Computed values

crystal & case & theory & remark & result \\
\hline
Mo(110): cyclo[C(CH$_{3}$)CH$_{2}$CH$_{2}$CHCHCH]* → cyclo[C(CH$_{3}$)CH$_{2}$CHCHCHCH]* + H* & - & r²SCAN+rVV10//rev-vdW-DF2 & not checked against measurements & reaction energy (each species adsorbed separately) -0.63 eV \\
clean ruthenium (0001) surface & reaction [C5H14NSi]* + Hf(OiPr)4 → OiPr* + [C5H14NSi]Hf(OiPr)3* (Hf(OiPr)4 = tetraisopropoxohafnium) at a full inhibitor layer of (dimethylamino)trimethylsilane (bound by SiMe3(NMe2) → SiC5H14N* + ½ H2; 1.9 per nm²), 1.57 nm² cell & rev-vdW-DF2//r²SCAN+rVV10 & not checked against measurements & reaction energy (from the separated reactants to the adsorbed products) 0.51 eV \\
Cu(CH$_{3}$)(ads) → Cu(ads) + CH$_{3}$(ads) on Cu(111) & - & optB88-vdW//rev-vdW-DF2 & this method puts whole depositions too far uphill & reaction energy (each species adsorbed separately) 0.22 eV \\
bond scission of adsorbed NH$_{3}$ that gives NH$_{2}$* and H* on rhodium (211) & - & r²SCAN+rVV10//rev-vdW-DF2 & not checked against measurements; the slab's lower magnetic state isn't used & reaction energy (each species adsorbed separately) -0.43 eV \\